| crystal | space group | method | photon energy hν at the 1 per micron onset of direct absorption [eV] | calculated absorption onset energy minus bandgap [eV] | photon energy hν at the 10 per micron onset of direct absorption [eV] | direct absorption coefficient at 589 nm [per μm] | limiting efficiency of a 0.5-micrometre-thick solar cell based on the direct absorption spectrum [%] |
|---|---|---|---|---|---|---|---|
| RbSrSiO₃(OH) | P2₁, no. 4 | r2SCAN shifted to the HSE06 gap | 6.67 | 0.93 | 7.34 | 0.00 | 0.0 |